Calculated properties

| Compound | Symmetry | System | Method | Remark | Result |
|---|---|---|---|---|---|
| electron-induced dipolar dissociation of gaseous TeCl(NH2) into Cl⁻ and Te(NH2)⁺ | - | - | CCSD(T)//ωB97X-D3(BJ) | not checked against measurements; a ground state's spin is unsure | thermochemical threshold energy at 0 K 7.36 eV |
| a-SiCN:H with 39 at.% H (modeled as Si36N22C28H54) | - | reaction Si-H + H2O → Si-OH + H2 of one molecule with one Si-H bond, single representative site, d(Si–H) = 1.49 Å, attacked Si coordination: 1 H + 3 C, leaving H coordination: 1 Si | r2SCAN on r2SCAN+rVV10 geometries | not checked against measurements; the glass is a bond-switching model | energy of the molecule beside the bond before it reacts (relative to the free gas and the empty glass) -0.17 eV |
| the aqueous cleavage of the Ga-P bond of Ga(OH)2(H2O)-PH2 (a cluster model of GaP) by water | - | 2 further explicit waters, in pure water, hydrolysis | ωB97M-V/SMD//B3LYP-D4 | this method missed its lab check; the metal has fewer neighbors than in many solids, so may react far more easily than its film; the metal may hold too few waters; ωB97M-V's barriers on metals are below measured ones | Gibbs energy barrier at 25 °C (largest rise from the reactants or any minimum reached first) 70.5 kJ/mol; log10 of the Eyring rate per bond in s⁻¹ (25 °C, in pure water) 0.4 |
| uncovered (111) face of CoSi2 with a terminal silicon–cobalt–silicon trilayer | - | O atom (bonded to 2 O) of intact adsorbed O3, 0.91 nm⁻² coverage | RPBE ΔSCF on r2SCAN+rVV10 geometries | not checked against measurements; at best metastable, as a reacted form is lower | core-level O 1s binding-energy shift (relative to O bonded to 2 O in gaseous O3, after adding the adsorbate-free surface's work function) -10.01 eV |
| phosphosilicate glass with one P to eight Si (modelled as Si32P4O74) | - | reaction Si-O + HCl → Si-Cl + H-O of one molecule with one Si-O bond, at one 1.62 Å bond picked as typical, with the attacked Si bonded to 4 O, and the leaving O to 2 Si at an angle of 141° to the bond | r2SCAN+rVV10 | the glass is a bond-switching model | calculated gap of the cell at Γ (before the molecule comes) 5.85 eV; calculated gap of the cell at Γ (with the molecule beside it, before it reacts) 5.38 eV; calculated gap of the cell at Γ (in the product) 5.07 eV |
| gas-phase negative ion formation via e⁻ + NiHCl → NiCl⁻ + H | - | - | PBE0-D3(BJ)//ωB97X-D3(BJ) | not checked against measurements; a ground state's spin is unsure | thermochemical threshold energy at 0 K 0.97 eV |
| formation of Mo(OH)Cl4I from MoOCl4 and HI via gas-phase addition | - | - | transition-state theory with Eckart tunneling on PBE0-D3(BJ)//ωB97X-D3(BJ) | not checked against measurements; may be far slower at low pressure | log10 of the rate constant in cm³ molecule⁻¹ s⁻¹ (100 °C, high-pressure limit) -26.4; log10 of the rate constant in cm³ molecule⁻¹ s⁻¹ (200 °C, high-pressure limit) -23.8; log10 of the rate constant in cm³ molecule⁻¹ s⁻¹ (300 °C, high-pressure limit) -22.0; log10 of the rate constant in cm³ molecule⁻¹ s⁻¹ (400 °C, high-pressure limit) -20.7 |
| the gas-phase dissociation 1,2,4,5-C6H2F4 → C6H2F3 (SMILES Fc1[c]cc(F)c(F)c1) + F | - | parent molecule: 1,2,4,5-tetrafluorobenzene | B2GP-PLYP-D3(BJ)//ωB97X-D3(BJ) | not checked against measurements | bond dissociation energy at 0 K 5.31 eV |
| amorphous In-Ga-Zn oxide (In:Ga:Zn = 2:1:1) | - | In atom (neighbours O at 2.09, 2.12, 2.19, 2.24 and 2.33 Å; H at 2.07 Å; nearest metal Zn at 3.05 Å; 2.07 Å from the defect) at interstitial H (charge 0; as H on metal; nearest metals Zn at 1.7 Å, In at 2.1 Å, Zn at 2.6 Å, In at 2.8 Å and In at 3.0 Å) | LAK on r2SCAN geometries | a learned potential made the glass; the structure isn't a minimum in HSE06; this form is never the stable one in HSE06 | net s spin on the atom (in its PAW sphere) -0.004 electrons; net p spin on the atom (in its PAW sphere) 0.002 electrons; net d spin on the atom (in its PAW sphere) 0.008 electrons |
| gas-phase dissociative ionization e⁻ + Cu(acac)2 → Cu(acac) + acac⁺ (rearranged) + 2 e⁻ | - | acac: acetylacetonato | ωB97M-V//ωB97X-D3(BJ) | not checked against measurements | thermochemical threshold energy at 0 K 11.31 eV |
| gaseous Hf(CH3)2Cp2 | - | - | ωB97X-D3(BJ) | - | dipole moment 1.90 D |
| zinc-blende Ge0.5Si0.5 | - | lanthanum replacing germanium, ordered structure, charge state -1, off-center La resembling an interstitial–vacancy pair, free-carrier scattering neglected, defect concentration 1 × 10²⁰ cm⁻³ | PBEsol (partly with r2SCAN force constants) + T-matrix and Boltzmann transport | the same calculation in r2SCAN missed its lab check on dopants that give free carriers; from a small supercell, whose images affect the defect strongly; the real, disordered material conducts heat much less well; rough, as an atom is too loosely held to be harmonic | mean phonon-defect scattering rate from the force-constant change alone (0.5 THz) 0.27 ns⁻¹; mean phonon-defect scattering rate from the force-constant change alone (1 THz) 86 ns⁻¹; mean phonon-defect scattering rate from the force-constant change alone (1.5 THz) 120 ns⁻¹; mean phonon-defect scattering rate from the force-constant change alone (2 THz) 170 ns⁻¹; mean phonon-defect scattering rate from the force-constant change alone (3 THz) 130 ns⁻¹; mean phonon-defect scattering rate from the force-constant change alone (4 THz) 140 ns⁻¹ |
| bare, unpassivated amorphous InGaZnO4 | - | surface In atom (bonded to 3 O, and to C of the adsorbate; 0.5 Å below the adsorbate-free surface's top heavy atom) beside reacted ZnMe2 (split into CH3Zn (on O) and CH3 (on In)), 0.86 nm⁻² coverage | HSE06 ΔSCF on r2SCAN+rVV10 geometries | its lab check passed, but had no case like this; one small patch, and a learned potential made the glass; other products may be lower | core-level In 3d5/2 binding-energy shift (relative to the substrate's own line) -0.21 eV |
| V_O + H near the interface of a-Al2O3 on a-InGaZn4O7 | - | 2.2 Å from interface 1 on the amorphous InGaZn4O7 side | HSE06 hybrid DFT | one site in one model; a metastable level; the glass itself may hold the carrier; the passivant doesn't stay bonded at the defect; includes a wider rearrangement of the stack; its depth differs with its charge; this method missed its lab check | transition level above valence band of amorphous InGaZn4O7 (+3/+2) 2.09 eV |
| amorphous indium-zinc oxide (1:1 In:Zn) | - | O atom (bonded to 1 In and 2 Zn; 3.09 Å from the defect) at an O vacancy holding one H (charge +1; as H on metal; the missing O was bonded to 2 In and 1 Zn; nearest metals In at 2.0 Å, Zn at 2.1 Å, In at 2.2 Å, In at 3.1 Å and Zn at 3.7 Å) | LAK on r2SCAN geometries | such values missed their lab check; a learned potential made the glass | quadrupole coupling C_Q of ¹⁷O 3.90 MHz |
| TiF4 adsorbed on bare monoclinic ZrO2(-111) | - | coverage 0.75 per nm², intact | r2SCAN+rVV10 | - | shortest bond from adsorbate F to surface Zr 2.15 Å; shortest bond from adsorbate Ti to surface O 1.82 Å; largest change in Ti-F bond length on adsorption 0.297 Å |
| gas-phase reaction TiCl3 → TiCl2 + Cl | - | - | r2SCAN-D4//PBE0-D3(BJ) | - | reaction enthalpy at 298 K 455.6 kJ/mol |
| aqueous Ti(OH)3-OTi(OH)3 + H2SO4 reaction (Ti–O cleavage, TiO2 cluster model) | - | reactants plus 3 explicit H2O, preformed etchant complex conc. 1 M, incoming group attaches to the metal first | ωB97M-V/SMD//B3LYP-D4 | this method missed its lab check; includes the metal's uptake of water; the metal may hold too few waters; forms with a further bridge, which can be much lower, were left out | Gibbs energy of the reactant complex relative to the separated reactants (25 °C) -17.9 kJ/mol; Gibbs energy of the first transition state relative to the separated reactants (Ti-O forms, 25 °C) 26.4 kJ/mol; Gibbs energy of the intermediate relative to the separated reactants (with the bond whole and a new group other than water on the metal, 25 °C) -34.9 kJ/mol; Gibbs energy of the product complex relative to the separated reactants (25 °C) -12.4 kJ/mol |
| gas-phase dissociative electron attachment e⁻ + InHEt2 → InHEt⁻ + C2H5 | - | - | CCSD(T)//ωB97X-D3(BJ) | not checked against measurements | thermochemical threshold energy at 0 K 1.15 eV |
| amorphous phase of In-Ga-Zn-O with 1:4:1 cation stoichiometry | - | O atom (neighbours Ga at 1.85 Å (which has 5 O), Ga at 1.93 Å (6 O), In at 2.31 Å (5 O); 2.59 Å from the defect) at interstitial H (charge -1; as H on metal; nearest metals In at 1.9 Å, In at 2.0 Å, Zn at 2.8 Å, In at 2.9 Å and Ga at 3.2 Å) | LAK on r2SCAN geometries | such values missed their lab check; a learned potential made the glass; usually not the lowest form at this charge | quadrupole coupling C_Q of ¹⁷O -4.52 MHz; field-gradient asymmetry η 0.67 |
| Sc substituting for Al at the asymmetric 35.4° grain boundary (1 -4 1)/(-11 -4 5) (Σ27) in L12 Al3Sc | - | lowest arrangement found, 0.94 antisite atoms per nm² | DFT (PBEsol) | not checked against measurements | segregation energy from a substitutional site in bulk Al3Sc (negative if bound) (mean per antisite atom) -1.43 eV |
| bulk Al2O3 | R-3c | etch reaction 1/2 Al2O3(s) + 3 HCl(g) + 2 CO(g) → AlCl3(CO)2(g) + 1.5 H2O(g) | rev-vdW-DF2//r2SCAN+rVV10 | only r2SCAN+rVV10 has a lab check's verdict; the last uptake includes an O atom's return to its site | overall reaction energy per atom removed 0.51 eV |
| amorphous Ta2O5 with 4.7 OH per 100 Å² of surface | - | methoxo(methyl)bis(methylcyclopentadienyl)hafnium adsorbed, lateral cell area 1.27 nm², under 10 Pa of gas | transition-state theory on optB88-vdW//r2SCAN+rVV10 | not checked against measurements; one patch of a glass that a learned potential made; the adsorbed molecule has a nearly broken bond; the slab has a lower form | log10 of the equilibrium fractional coverage by the intact molecule, ignoring reactions (250 °C) -0.1 |
| CaAg2Ge2 | I4/mmm | - | DFT (PBEsol) | not checked against measurements | product ρλ of resistivity and mean free path (constant mean free path, along a) 18.0 ×10⁻¹⁶ Ω m²; product ρλ of resistivity and mean free path (constant mean free path, along c) 11.4 ×10⁻¹⁶ Ω m²; product ρλ of resistivity and mean free path (constant mean free path, averaged over directions) 15.1 ×10⁻¹⁶ Ω m² |